Simulation summary

At the perturbation theory (r2SCAN) level, Zn3InAlO6 (space group R3m) shows an electronic permittivity, as AMSET was given it of 3.9.
At the perturbation theory (r2SCAN+U) level, TiSnO4 (space group P-42_1m) (temperature: 900, bands: hse06, carriers: holes, doping: 19) shows an electronic permittivity, as AMSET was given it of 5.2.
At the perturbation theory (r2SCAN) level, aluminum monoselenide (space group P6_3/mmc) shows an electronic permittivity, as AMSET was given it of 5.9.
At the perturbation theory (r2SCAN) level, sulvanite-type copper vanadium telluride shows an electronic permittivity, as AMSET was given it of 10.7.
According to perturbation theory (r2SCAN), Bi2Se2S (space group R-3m) has an electronic permittivity, as AMSET was given it of 13.7.
According to perturbation theory (r2SCAN), KCaBiCl6 (space group P-31c) has an electronic permittivity, as AMSET was given it of 2.8.
At the perturbation theory (r2SCAN) level, InGeTe3 (space group R-3) (temperature: 600, bands: hse06, carriers: holes, doping: 19) shows an electronic permittivity, as AMSET was given it of 11.8.
According to perturbation theory (r2SCAN), ordered Mg0.875Cd0.0625Zn0.0625O (space group P4/mmm) has an electronic permittivity, as AMSET was given it of 3.2.
At the perturbation theory (r2SCAN) level, Y2TeS2 (space group Immm) shows an electronic permittivity, as AMSET was given it of 6.1.
At the perturbation theory (r2SCAN) level, barium diuranate (space group I4_1/amd) shows an electronic permittivity, as AMSET was given it of 4.3.
According to perturbation theory (r2SCAN), chalcopyrite CuGaTe2 (space group I-42d) has an electronic permittivity, as AMSET was given it of 11.5.
At the perturbation theory (r2SCAN) level, Ba3ZnO4 (space group R-3c) (temperature: 900, bands: hse06, carriers: holes, doping: 19) shows an electronic permittivity, as AMSET was given it of 4.0.